cubic Zr2TcOs (space group Fm-3m) by r²SCAN → E_f -0.56 eV atom⁻¹
tetragonal Zr2N(201) slab (space group P42/mnm) by r²SCAN → work function φ 2.97 eV